DFT results

Formula; Symmetry; System; Theory; Remark; Formation enthalpy [eV per atom]
NbZrWN₃; I4mm, No. 107; -; MACE-MPA-0 (machine-learned potential); -; -0.9
Mn₂PtNi₅; P4/mmm, No. 123; -; DFT-LDA; doubtful: it includes the strain energy of another functional's geometry; 0.0
Cd₃Zn₃As₄; P4̄2m, No. 111; -; PET-OMat-S (machine-learned potential); -; 0.0
ScGa₃Al₂N₆; P3m1, No. 156; -; DFT-LDA; doubtful: it includes the strain energy of another functional's geometry; -1.3
CoNiGeSi; Pm, No. 6; -; MACE-MPA-0 (machine-learned potential); -; -0.4
CuGe₂Zn₃O₆; P4mm, No. 99; -; rev-vdW-DF2; -; -1.1
InAlO₃; R3c, No. 161; -; GGA-PBE; -; -2.2
Li2GeS3; Cc; -; r2SCAN+rVV10; doubtful: it includes the strain energy of another functional's geometry; -1.1
ZrGeSi₂O₈; Imm2, No. 44; -; MS2; doubtful: it includes the strain energy of another functional's geometry; -2.5
Ge₃Si₃C₂; P3m1, No. 156; -; PET-OMat-S (machine-learned potential); -; 0.4
Sc₄AlN₅; R3̄m, No. 166; -; GGA-PBEsol; -; -1.9
Cd₂SeTe; R3m, No. 160; -; SevenNet-0 (machine-learned potential); -; -0.5
Ir₂GeSi; Pmn2₁, No. 31; -; PET-OMat-S (machine-learned potential); -; -0.5
SrPd₂Ge₂; I4/mmm, No. 139; -; PET-OMat-S (machine-learned potential); -; -0.7
CeHf; R3̄m, No. 166; -; PET-OMat-S (machine-learned potential); -; 0.2
WMoS₄; -; nanosheet; GGA-PBEsol; -; -0.8
L21 MnRh₂Ge; -; -; AM05; doubtful: it includes the strain energy of another functional's geometry; -0.4
AgGaOSe; R3m; -; GGA-PBEsol; -; -0.5
GeBi₂Se₂Te₂; I4̄m2, No. 119; -; r²SCAN; -; -0.1
YSc2In2N5; R3m; R3m order with 12% unlike pairs; GGA-PBEsol; -; -1.1
AlB₂N₂P; Cm, No. 8; -; PBE+D3(BJ); -; -0.5
AlIn₃SbN₃; R3m, No. 160; -; GGA-PBEsol; -; 0.1
Cd₂Zn₂S₃Te; P3m1, No. 156; -; GGA-PBEsol; doubtful: it includes the strain energy of another functional's geometry; -0.5
HfZrC2; Cm; -; r²SCAN; -; -1.1